Computed values

According to r2SCAN meta-GGA, the (101) surface of Ti5Fe4Ga in P4/mmm (11.5 Å film) has a density of electronic states g(E) within roughly 0.2 eV on either side of the Fermi level of 0.580 states/eV per atom.
At the DFT (PBEsol) level, GaAl4N5 in I4/m shows a calculated energy gap of 3.32 eV.
According to rVV10, tetragonal Mo5W2 (001) in I4/mmm (11.0 Å thick) (remark: doubtful) has a density of electronic states g(E) within roughly 0.2 eV on either side of the Fermi level of 0.865 states/eV per atom.
At the PBEsol+SOC level, ScCo in Pm-3m shows a net magnetization of 0.05 Bohr magnetons per atom.
According to DFT (PBEsol), rhombohedral CrSrF6 (11-20) in R-3m (10.7 Å thick) (remark: doubtful: two programs disagree under PBEsol) has a spin polarisation near the Fermi level of 100 %.
At the r²SCAN+D3(BJ) level, the point defect Br_Se (site 2 of 6) in trigonal Zr3HfSe6Te2 in P3m1 (on 1 of 18 sublattice sites) shows a density of electronic states g(E) within roughly 0.4 eV on either side of the Fermi level of 0.246 states/eV per atom.
At the GAM level, monoclinic Rb5H3Cl2 (100) in C2/m (18.7 Å thick) shows a calculated direct band gap of 2.257 eV.
According to r2SCAN meta-GGA, monoclinic Cu2C2N2SeS in Pm has a hole effective mass (harmonic mean over directions) of 0.613 m₀ and a formation energy referenced to the R3m phases of CuCNS and CuCNSe of 1.476 meV/atom.
According to r²SCAN+D3(BJ), orthorhombic NaCs3Te4 in Immm has a calculated direct band gap of 0.976 eV.
According to DFT (PBEsol), trigonal Zn8NbTi3 in P3m1 has a density of electronic states g(E) within roughly 0.4 eV on either side of the Fermi level of 0.791 states/eV per atom, a spin polarisation near the Fermi level of -11.66 % and a largest local spin magnetic moment μ_spin of 1.031 μB.
At the DFT (PBEsol) level, tetragonal Al5In (110) in P4/mmm (8.3 Å thick) shows an E_surf of 0.85 J/m2.
According to r2SCAN meta-GGA, the (100) surface of LaPtAuAl5 in Imm2 (8.3 Å film) (remark: doubtful) has a density of electronic states g(E) within roughly 0.2 eV on either side of the Fermi level of 0.395 states/eV per atom.
At the DFT (PBEsol) level, the neutral point defect V_Ti in tetragonal Rh3Ti2Mg in P4/mmm (24-site supercell, all Δμ = 0 relative to the elemental phases) shows a defect formation energy of 2.50 eV.
According to r²SCAN+rVV10, monoclinic NiPd2Fe in P2/m has a density of electronic states g(E) within roughly 0.4 eV on either side of the Fermi level of 0.782 states/eV per atom, a spin polarisation near the Fermi level of -61.28 % and a largest local spin magnetic moment μ_spin of 3.273 μB.
At the DFT (PBEsol) level, tetragonal Al2Pt2Ba in P4/nmm shows a density of electronic states g(E) within roughly 0.4 eV on either side of the Fermi level of 0.568 states/eV per atom.
At the TPSS level, L12 Pd3Ti (remark: doubtful: the average over energy may be far from the value at the Fermi level itself, and can even change the other way) shows a density of electronic states g(E) within roughly 0.4 eV on either side of the Fermi level of 0.893 states/eV per atom.